formula & symmetry & case & method & result \\
\hline
Zr5Ir5Bi3Sb2 & Imm2 & - & r2SCAN+D4 & formation enthalpy -0.91 eV/atom \\
TlRhTeBr2 & C2/m, no. 12 & - & r2SCAN+rVV10 & magnetic moment 0.00 Bohr magnetons per atom \\
AgMgGaTe3 & Cm & - & HSE06 hybrid DFT & computed Eg^dir 1.05 eV \\
Cs3As11 & P1, no. 1 & no spin & r2SCAN+rVV10 & theoretical density 4.22 g/cc; atomization energy per atom 2.92 eV/atom \\